Simulation summary

According to DFT (r2SCAN), CsBeP [P63/mmc] has a strain ε of the best symmetry-retaining coincidence lattice with Si(111) of 1.8 %, a smallest commensurate supercell area on Si(111) with at most 2% strain of 13 Å², a lattice mismatch strain with Si(111) for the best simple match that retains symmetry of 1.8 % and a strain ε at the optimal simple lattice match with Si(111) of 1.8 %.
According to DFT (r2SCAN), Y₂(O₂)₃ [R3̄c] has a strain ε of the best symmetry-retaining coincidence lattice with Si(111) of 16.4 %, a smallest commensurate supercell area on Si(111) with at most 2% strain of 116 Å², a lattice mismatch strain with Si(111) for the best simple match that retains symmetry of 16.4 % and a strain ε at the optimal simple lattice match with Si(111) of 16.4 %.